C7H8O2Se (P-1) / r²SCAN+D3(BJ) / mean electron mass: 2.34 m_e
rhombohedral K4HgP2 (R-3m, No. 166) / LDA / mean electron mass: 0.30 m_e
MgAlInHfO6 (R3) / r2SCAN / mean electron mass: 0.41 m_e
Ba4CdO5 (I4/m) / PBEsol / mean electron mass: 0.39 m_e
CuZnHgBSe4 (I-4), -1% uniaxial strain along [100] / PBEsol / mean electron mass: 0.06 m_e
orthorhombic carbon diselenide (CSe2) (Pnma, No. 62) / rVV10 / mean electron mass: 1.12 m_e
triclinic C14H14N4O4 (P-1, No. 2), +3% (001) biaxial strain, out-of-plane dimension fixed / rVV10 (remark: doubtful) / mean electron mass: 3.77 m_e
trigonal ScGaAl2O6 (P-3m1, No. 164) / r2SCAN / mean electron mass: 0.46 m_e
C6H8N2O2 (P21/c) / LDA / mean electron mass: 2.29 m_e
monoclinic Ba2SOCl2 (C2, No. 5) / HSE12s / mean electron mass: 0.95 m_e
Ba2BiO3F (P4/nmm) / PBEsol / mean electron mass: 0.68 m_e
Ne (Fm-3m) / HISS / mean electron mass: 0.77 m_e; vs measured: Ne (solid, Fm-3m): electron mass 0.5 m_e (from Wannier series of Xe impurity, impurity exciton spectra)
trigonal CrGaF6 (P-3, No. 147) / PBEsol (remark: doubtful) / mean electron mass: 7.17 m_e
SrCaLa2Ag2S6 (Pm) / r2SCAN / mean electron mass: 0.52 m_e
orthorhombic CsNaPdSe2 (Imm2, No. 44) / LDA / mean electron mass: 0.59 m_e
cubic Ag3VTe4 (P-43m, No. 215) / r²SCAN+SOC (remark: doubtful) / mean electron mass: 3.17 m_e
triclinic C8H6I4 (P-1, No. 2), P = 6 GPa / rVV10 / mean electron mass: 2.38 m_e
orthorhombic C2H6O2S (Cmcm, No. 63) / HSE06+D3 / mean electron mass: 0.64 m_e
orthorhombic NaSb3O4Br2 (Amm2, No. 38) / PBEsol / mean electron mass: 0.57 m_e
triclinic Y3CuO6 (P-1, No. 2) / PBEsol / mean electron mass: 2.14 m_e
trigonal La2Y3ScO9 (P3m1, No. 156) / PBEsol / mean electron mass: 1.62 m_e
C22H12N2O2S (P-1) / r²SCAN+D3(BJ) (remark: doubtful) / mean electron mass: 4.96 m_e
trigonal Ga7AlTe2Se6 (P3m1, No. 156), under uniaxial strain of +2% in the [1-100] direction / PBEsol / mean electron mass: 0.10 m_e
tetragonal Sr3AsClBr2 (P4/mmm, No. 123), (001) biaxial strain, ε = +1% / TASK / mean electron mass: 0.44 m_e